{"formula": "Si", "case": "Co_i center", "xc": "r2SCAN", "remark": "may be far off, from a poor partition", "Q_Bader(Co), q = +1 [e]": 0.27, "Q_Bader(Co), q = 0 [e]": 0.07, "Q_Bader(Co), q = -1 [e]": -0.25}
{"formula": "3R-MoS2", "case": "Co_i center", "xc": "r2SCAN+rVV10", "Q_Bader(Co), q = +1 [e]": 0.76, "Q_Bader(Co), q = 0 [e]": 0.54, "Q_Bader(Co), q = -1 [e]": 0.43}